Computed values

- Ca/Hf co-substituted wurtzite AlN with cation-site fractions of 16.7% Ca and 16.7% Hf, fully relaxed Al$_{32}$Ca$_{8}$Hf$_{8}$N$_{48}$ supercell, one special quasi-random structure: r²SCAN+rVV10 Bader charge of Al (average) 2.49 e, Bader charge of Ca (average) 1.43 e, Bader charge of Hf (average) 2.30 e, Bader charge of N (average) -2.28 e
- Y-doped wurtzite Al$_{0.67}$Sc$_{0.33}$N with Y on 8.33% of cation sites, (0001) film, equibiaxial strain +1%, one SQS realization, cell contents Al$_{28}$Sc$_{16}$Y$_{4}$N$_{48}$: r²SCAN+rVV10 Bader charge of Al (average) 2.49 e, Bader charge of Sc (average) 1.88 e, Bader charge of Y (average) 1.96 e, Bader charge of N (average) -2.24 e
- wurtzite AlN with Sc on 16.7% of the cation sites, with the dopants filling whole columns along c, stress-free, Al40Sc8N48 cell: r²SCAN+rVV10 Bader charge of Al (average) 2.50 e, Bader charge of Sc (average) 1.90 e, Bader charge of N (average) -2.40 e
- layered hexagonal (held flat) AlN with Sc on 50% of the cation sites, with the dopants filling whole columns along c, stress-free, Al24Sc24N48 cell: r²SCAN+rVV10 Bader charge of Al (average) 2.50 e, Bader charge of Sc (average) 1.89 e, Bader charge of N (average) -2.19 e
- layered hexagonal AlN alloyed with Lu (33.3% of the cation sublattice), flat layers imposed, 0% biaxial strain relative to the wurtzite phase's (0001) plane, one Al$_{32}$Lu$_{16}$N$_{48}$ SQS cell: r²SCAN+rVV10 Bader charge of Al (average) 2.50 e, Bader charge of Lu (average) 1.90 e, Bader charge of N (average) -2.30 e
- ZB Al$_{0.75}$Sc$_{0.25}$N:Mg (Mg on 6.25% of cation sites, compensating V_N on 2.08% of N sites), fully relaxed Al$_{33}$Sc$_{12}$Mg$_{3}$N$_{47}$ supercell, one special quasi-random structure: r²SCAN+rVV10 Bader charge of Al (average) 2.48 e, Bader charge of Sc (average) 1.85 e, Bader charge of Mg (average) 1.64 e, Bader charge of N (average) -2.32 e
- wurtzite AlN with Ca on 4.17% of the cation sites and Si on 4.17% of the cation sites, stress-free, one quasi-random Al44Ca2Si2N48 cell: r²SCAN+rVV10 Bader charge of Al (average) 2.50 e, Bader charge of Ca (average) 1.42 e, Bader charge of Si (average) 3.15 e, Bader charge of N (average) -2.48 e
- zinc blende AlN with In on 16.7% of the cation sites, stress-free, one quasi-random Al40In8N48 cell: r²SCAN+rVV10 Bader charge of Al (average) 2.49 e, Bader charge of In (average) 1.52 e, Bader charge of N (average) -2.33 e
- zb-AlN:Ca,Zr with Ca on 12.5% and Zr on 12.5% of cation sites, fully relaxed Al$_{36}$Ca$_{6}$Zr$_{6}$N$_{48}$ supercell, one special quasi-random structure: r²SCAN+rVV10 Bader charge of Al (average) 2.48 e, Bader charge of Zr (average) 2.24 e, Bader charge of Ca (average) 1.42 e, Bader charge of N (average) -2.32 e
- Al3Sc (Pm-3m): r2SCAN mean Bader charge on aluminum -0.42 e, mean Bader charge on scandium 1.26 e
- non-polar orthorhombic (Pbcn) HfO2 with Al on 6.25% of the cation sites and compensating vacancies on 1.56% of the O sites, with the dopants filling adjacent cation planes in turn, normal to the polar phase's c axis, σ = 0, Hf$_{30}$Al$_{2}$O$_{63}$ supercell: r²SCAN+rVV10 Bader charge of Al (average) 2.59 e, Bader charge of Hf (average) 2.74 e, Bader charge of O (average) -1.39 e
- layered hexagonal AlN alloyed with Sc (33.3% of the cation sublattice), flat layers imposed, -1% biaxial strain relative to the wurtzite phase's (0001) plane, one Al$_{32}$Sc$_{16}$N$_{48}$ SQS cell: r²SCAN+rVV10 Bader charge of Al (average) 2.52 e, Bader charge of Sc (average) 1.85 e, Bader charge of N (average) -2.29 e